| Compound | Symmetry | Case | Method | Remark | Substitution energy [eV] |
|---|---|---|---|---|---|
| TaNb3C4 | P-6m2, No. 187 | substitutional antimony on the niobium site (site 2 of 2), substituted fraction x = 1/12 | PBE | doubtful: it includes the strain energy of another functional's geometry | 5.73 |